Task: estimate the DD-RSH-CAM result for magnesium on the arsenic site in α-arsenic triselenide (4e site, 3-fold Se coordination, ⟨d⟩ = 2.42 Å) (remark: this method missed its lab check).
Answer: lowest stable defect charge state -1 e

Task: estimate the r²SCAN-D4/SMD//B3LYP-D4 result for the aqueous cleavage of the Si-Si bond of SiH3-SiH3 (a cluster model of silicon) by two HF (reactants plus 3 explicit H2O, preformed etchant complex conc. 1 M, direct non-adduct route) (remark: this method missed its lab check).
Answer: ΔG‡(25 °C, largest rise from reactants or any earlier minimum) 115.0 kJ mol⁻¹ and per-bond log10 TST rate (rate in s⁻¹) for 1 M preassociated etchant at T = 25 °C -7.4

Q: What does detailed balance with unit sticking on RPBE//rev-vdW-DF2 give for adsorbed CH$_3$ on W(110) (remark: the same calculation in rev-vdW-DF2 missed its lab check on binding energies)?
A: The log10 of the desorption rate constant in s⁻¹ at 200 °C is -4.8, the log10 of the desorption rate constant in s⁻¹ at 300 °C is -1.1 and the log10 of the desorption rate constant in s⁻¹ at 400 °C is 1.5.

Q: What does transition-state theory on optB88-vdW//r²SCAN+rVV10 give for the reaction N-H* + HfCpCl3 → N-Hf(C5H5)Cl2* + HCl (HfCpCl3 = trichloro(cyclopentadienyl)hafnium) at a full inhibitor layer of acetylacetone (enol) (bound by Hacac + NH2* → C5H7O2* + NH3; 3.4 per nm²) on a-Si$_3$N$_4$ surface bearing 4.3 NH$_2$ groups and 4.3 NH groups per nm² (supercell area 1.16 nm², p$_{gas}$ = 10 Pa) (remark: not checked against measurements; from a constrained structure, not a true saddle; its edge-sharing tetrahedra may be unusually reactive; one patch of a glass that a learned potential made; the final products' energy is unknown; the slab has a lower form; with estimated vibrations)?
A: The log10 of the net rate per site in s⁻¹ at 150 °C, for this reaction in the absence of competing ones is -61.7, the log10 of the net rate per site in s⁻¹ at 250 °C, for this reaction in the absence of competing ones is -50.6 and the log10 of the net rate per site in s⁻¹ at 350 °C, for this reaction in the absence of competing ones is -43.1.

Q: What does ωB97M-V//ωB97X-D3(BJ) give for ReO$_3$⁺ formation from gaseous ReO$_3$Cl⁺ by neutral loss of Cl (remark: not checked against measurements)?
A: The energy of dissociation at 0 K is 2.88 eV.

Task: estimate the ωB97X-V result for the gas-phase reaction RuO4 + SiH3NHSiH3 → RuO3(N(SiH3)2)(OH) (second reactant: a molecular model of an imide bridge; surface modeled: silicon nitride) (remark: a species has a lower, rearranged form).
Answer: product H-N distance for the bond that was broken 4.03 Å, H-N Mayer BO (cleaved bond, product) 0.00, length of the new ruthenium–nitrogen bond in the reaction product 1.94 Å, Mayer bond order of the new Ru-N bond in the product 0.91, length of the new hydrogen–oxygen bond in the reaction product 0.97 Å and Mayer bond order of the new H-O bond in the product 0.95

Task: estimate the LDA result for Al-doped rutile TiO$_2$ with 2 Al replacing Ti and 1 O vacancy per 16 formula units (pseudomorphic (110) film on SnO$_2$, lowest-energy arrangement identified, space group P1, parent rutile axes, a ≤ b, single-domain constant-strain response at 0 K) (remark: the same calculation in r2SCAN+rVV10 missed its lab check; the rutile cell can't hold a distortion that may lower it; for one orientation of the dopants; the cell is polar, so this may be a frozen ferroelectric's response; undoped rutile TiO2 comes out much too soft).
Answer: out-of-plane dielectric constant between fields of ±1 MV/cm 35.7, out-of-plane induced polarization at 1 MV/cm (stiffer sense) 3.02 μC/cm² and ESD (1 MV/cm, field normal to film, stiffer sense) 1.50 J/cm³

Task: estimate the HISS result for molybdenum on the hafnium site in monoclinic hafnium oxide [P2$_1$/c, #14] (μ$_{tot}$(q = -2) = 2 μB, μ$_{tot}$(q = -3) = 1 μB) (remark: one charge is never the lowest (negative U); one charge would lose its carrier to a band; from an extrapolated curve; such values missed their lab check).
Answer: lattice relaxation energy in charge state -3, starting from the relaxed structure of charge state -2 1.29 eV and Huang–Rhys factor S for relaxation in charge state -3 from the geometry of charge state -2 43

Q: What does ωB97M-V//ωB97X-D3(BJ) give for the gas-phase dissociative electron attachment e⁻ + GeH2(vinyl) → GeH2⁻ + C2H3 (remark: not checked against measurements)?
A: The thermodynamic threshold (T = 0 K) is 1.48 eV.

Q: What does PBEsol give for polar orthorhombic (Pca21) Hf0.5Zr0.5O2 with Bi on 12.5% of the cation sites and compensating vacancies on 3.12% of the O sites (stress-free, one quasi-random Hf14Zr14Bi4O62 cell, uniform polarization reversal with the polar and spacer layers swapping roles) (remark: the same calculation in r2SCAN+rVV10 missed its lab check; real films switch at far lower fields)?
A: The ideal coercive field from the steepest point of the switching energy profile, forward is 9.9 MV/cm and the ideal coercive field from the steepest point of the switching energy profile, backward is 2.6 MV/cm.

Q: What does DD-r²SCAN give for osmium on the aluminum site in α-alumina [R-3c, #167] (μ$_{tot}$(q = +3) = 2 μB, μ$_{tot}$(q = +2) = 3 μB) (remark: such values missed their lab check)?
A: The vertical optical emission energy, conduction band to defect, charge +3 before capture is 8.21 eV and the Franck-Condon photoionization energy for hole release from charge +3 is 1.94 eV.

Task: estimate the r²SCAN-D4//ωB97X-D3(BJ) result for the gas-phase reaction HfI4 + SiH3NHSiH3 → Hf(N(SiH3)2)I3 + HI (second reactant: a molecular model of an imide bridge; surface modeled: silicon nitride) (remark: not checked against measurements; the new group bends back onto the metal, which a surface may not allow).
Answer: ΔH$_{rxn}$ at 298 K 39.4 kJ mol⁻¹

Task: estimate the r2SCAN result for an O atom (neighbours Ga at 1.89 Å (which has 4 O), Ga at 1.94 Å (4 O), Zn at 2.01 Å (4 O); 2.6 Å from the defect) at an O vacancy holding one H (charge 0; as H on metal; the missing O was bonded to 3 Ga; nearest metals Ga at 1.6 Å, Ga at 1.7 Å, Ga at 1.9 Å, Zn at 3.2 Å and Ga at 3.3 Å) in amorphous Ga-Zn-O with Ga:Zn = 5:1 (remark: a learned potential made the glass; this form is never the stable one in HSE06).
Answer: s-channel spin population in the atom's projector augmented-wave sphere 0.021 electrons and on-site p spin magnetisation within the PAW radius 0.084 electrons

Q: What does r²SCAN+rVV10 give for the reaction PhPO3H2 → C6H6O3P* + H* (by O-H scission; PhPO3H2 = phenylphosphonic acid) on bare Cu(111) (0.88 nm² cell)?
A: The QTAIM charge of the reacting Cu atom at the transition state is 0.03 e, the QTAIM charge of the reacting O atom at the transition state is -1.44 e and the QTAIM charge of the reacting H atom at the transition state is 0.12 e.

Task: estimate the r2SCAN result for thin TiN layer, melted and quenched, on top of an hcp-Ru(0001) surface (43×10¹⁴ atoms/cm² in the layer, 2-sample average, 101 Å² lateral cell) (remark: a learned potential made the layer).
Answer: mean length of the Ru–N bonds joining the added atoms to the substrate 2.17 Å and mean length of the Ru–Ti bonds joining the added atoms to the substrate 2.90 Å

Q: What does transition-state theory on ωB97M(2)//PBE0-D3(BJ) give for the gas-phase reaction MoCpH(CO)3 + NH3 → MoH(NH2)(CO)3 + CpH (remark: not checked against measurements; the saddle lies below the separated products; the barrier from the reactants' complex may be much higher)?
A: The log10 k$_{eff}$ (s⁻¹) per molecule at 100 Pa co-reactant pressure and 200 °C is -22.0, the log10 k$_{eff}$ (s⁻¹) per molecule at 100 Pa co-reactant pressure and 300 °C is -17.8 and the log10 k$_{eff}$ (s⁻¹) per molecule at 100 Pa co-reactant pressure and 400 °C is -14.9.

Q: What does PBEsol give for boron-doped wurtzite Al$_{0.67}$Sc$_{0.33}$N (8.33% of cation sites) ((0001) film, ε$_{xx}$ = ε$_{yy}$ = 0%, single SQS cell (Al$_{28}$Sc$_{16}$B$_4$N$_{48}$), single ferroelectric domain) (remark: the same calculation in r2SCAN+rVV10 missed its lab check)?
A: The clamped-film piezoelectric coefficient d$_{33}$,f along the film normal is 13.70 pm/V.

Q: What does RPBE give for the Σ59 (3 3 10)[1-10] symmetric tilt grain boundary in bcc Nb (remark: not checked against measurements; may depend on the cell's size)?
A: The work of separation is 3.27 J m⁻².

Q: What does r²SCAN with spin–orbit coupling + Boltzmann transport with a constant mean free path give for YPd$_2$Si$_2$ [I4/mmm, #139] (r2SCAN-relaxed structure) (remark: not checked against measurements)?
A: The transverse orbital magnetoresistance Δρ/ρ at Bλ = 100 T nm (averaged over three axes) is 0.67 %, the transverse orbital magnetoresistance Δρ/ρ at Bλ = 1000 T nm (averaged over three axes) is 23 %, the longitudinal orbital MR (three-axis average, field × mean free path = 100 T nm) is 0.25 % and the longitudinal orbital MR (three-axis average, field × mean free path = 1000 T nm) is 11 %.

Task: estimate the r2SCAN result for one impact of a neutral 25 eV Ar atom on free sheet of graphene (incident along the normal, on a line that passes 1.10 Å from C at the top and 1.11 Å from C at the top, slab at 0 K, at the moment of the greatest force on the projectile) (remark: not checked against measurements; one trajectory, not a mean).
Answer: P.E. w.r.t. the resting slab and a non-interacting projectile 13.87 eV

Q: What does r2SCAN give for platinum on the aluminum site in RuAl (ruthenium aluminide) [Pm-3m, #221] (remark: not checked against measurements)?
A: The dissolution energy of Pt with elemental bulk Pt and Al as reference states is 1.91 eV.

Task: estimate the HSE06 (relaxed in HSE06) result for vacant O site in amorphous In–Ga oxide (In:Ga = 1:1) (E$_F$ − E$_{CBM}$ = 0, Δμ = 0 with respect to ½O$_2$) (remark: a learned potential made the glass; not checked against measurements).
Answer: site-to-site standard deviation of the formation energy in charge state +2 0.76 eV

Q: What does HISS give for Ag on Ga's site in beta-Ga2O3 [C2/m] (on the Ga site with 6 O neighbours at a mean 2.00 Å, net spin 2 μB at charge 0 and 1 μB at charge -1) (remark: such values missed their lab check)?
A: The vertical optical emission energy, conduction band to defect, charge 0 before capture is 1.59 eV and the vertical photoionization energy for electron emission from charge state -1 is 3.81 eV.

Q: What does ωB97M-V//ωB97X-D3(BJ) give for the gas-phase ion-pair formation e⁻ + InMe2Cl → InMeCl⁺ + CH3⁻ + e⁻ (remark: not checked against measurements)?
A: The thermodynamic threshold (T = 0 K) is 9.56 eV.